Computed values

Q: What does rVV10 give for C10H6Cl6N2O2 in P-1?
A: The effective mass of electrons is 1.35 mₑ.

Task: estimate the LDA result for ordered TiSSe0.75Te0.25 in P3m1.
Answer: V/N 19.2 Å³ per atom

Q: What does MACE-MPA-0 (machine-learned potential) give for SrCsP in P4/nmm?
A: The V/N is 38.2 Å³ per atom.

Task: estimate the GGA-PBEsol result for GaCu2AuHf4 in R-3m.
Answer: V/N 17.4 Å³ per atom

Q: What does r2SCAN+rVV10 give for carbon diselenide (CSe2) in Pa-3 (at 0.5 GPa)?
A: The V/N is 27.8 Å³ per atom.

Task: estimate the PET-OMat-S (machine-learned potential) result for Ru4NiPt3Al8 in I4/mmm.
Answer: V/N 13.6 Å³ per atom

Task: estimate the r²SCAN result for NbLi3S2Se2 in Cmm2 (-1.6% equibiaxial strain in (100)).
Answer: effective mass of electrons 1.73 mₑ

Task: estimate the r²SCAN result for FePt6Ni in P4/mmm (+4.5% biaxial strain in the (001) plane).
Answer: density of electronic states g(E) within roughly 0.4 eV on either side of the Fermi level 1.000 states/eV per atom, spin polarization around the Fermi energy -22.81 % and maximum local spin moment 3.517 Bohr magnetons